Simulation summary

With HSE06, we obtain for Cl on O's site next to a vacancy of O in monoclinic ZrO2 [P21/c] (charge +2, spin 1/2, on the O site with 3 Zr at a mean 2.09 Å and the O site with 3 Zr at a mean 2.09 Å, about C1 symmetry, nucleus: Zr with 6 O at 2.03 to 2.28 Å, 3.48 Å from the atom with the most spin) (remark: hardly checked against measurements for such a metal; much of the isotropic part may be the PAW potential's error; the isotropic part is numerically unsure by about 3 MHz; the orbital term is left out, and may be large; the isotropic part lacks core polarization) a principal ⁹¹Zr hyperfine value (smallest in size) of -39.5 MHz, a principal ⁹¹Zr hyperfine value (middle in size) of -47.1 MHz and a principal ⁹¹Zr hyperfine value (largest in size) of -76.1 MHz.
Calculations on a W atom occupying a Hf lattice site neighboring an Al atom occupying a Zr lattice site (W_Hf–Al_Zr) in HfZrO4 (hafnium zirconate) [Pc, monoclinic] (polar orthorhombic phase, Hf and Zr in alternate (001) planes, charge -3, spin 1, about C1 symmetry, nucleus: Zr with 7 O at 2.04 to 2.29 Å, 3.44 Å from the atom with the most spin) with HSE06 (remark: hardly checked against measurements for such a metal; the isotropic part is numerically unsure by about 3 MHz; the isotropic part lacks core polarization) yield a principal ⁹¹Zr hyperfine value (smallest in size) of -6.19 MHz, a principal ⁹¹Zr hyperfine value (middle in size) of -7.14 MHz and a principal ⁹¹Zr hyperfine value (largest in size) of -7.76 MHz.